Simulation summary

Calculations on ScMg₂(101̄0) surface (No. 194) (thickness t = 5.5 Å) with PBEsol yield a density of states within about 0.2 eV of the Fermi level of 1.395 states/eV per atom. Calculations on a sheet of TaMoSe4 (Cm) (5 layers) with rVV10 yield a density of states within about 0.2 eV of the Fermi level of 0.613 states/eV per atom. With rev-vdW-DF2, we obtain for YCl (R-3m) a density of states within about 0.2 eV of the Fermi level of 1.650 states/eV per atom and a mean Fermi velocity of 0.859 10⁵ m/s. With RPBE, we obtain for PdPtSi₂ (No. 26) a density of states within about 0.2 eV of the Fermi level of 0.239 states/eV per atom. Calculations on a free-standing 2D crystal of SnZrSe₄ (No. 12) (1-layer slab) with r2SCAN yield a density of states within about 0.2 eV of the Fermi level of 0.163 states/eV per atom. Calculations on the (11-20) surface of CoCuSi4 (R-3m) (3.9 Å film) with BLYP yield a density of states within about 0.2 eV of the Fermi level of 0.385 states/eV per atom. With rev-vdW-DF2, we obtain for δ-tungsten mononitride(112̄0) surface (No. 187) (thickness t = 4.3 Å) a density of states within about 0.2 eV of the Fermi level of 0.647 states/eV per atom. With r2SCAN, we obtain for TaMoS4 (Pm) a density of states within about 0.2 eV of the Fermi level of 0.405 states/eV per atom. Calculations on PbAgLi₂(110) surface (No. 216) (thickness t = 4.7 Å) with PBEsol yield a density of states within about 0.2 eV of the Fermi level of 0.444 states/eV per atom. Calculations on MoCo₆Si₆(101̄1) surface (No. 191) (thickness t = 3.7 Å) with r2SCAN yield a density of states within about 0.2 eV of the Fermi level of 0.979 states/eV per atom. Calculations on L21 SnMgNi₂(110) surface (thickness t = 8.6 Å) with PBE+rVV10L yield a density of states within about 0.2 eV of the Fermi level of 0.558 states/eV per atom. Calculations on the (0001) surface of hcp Cu (P63/mmc) (22.7 Å film) with LDA yield a density of states within about 0.2 eV of the Fermi level of 0.307 states/eV per atom.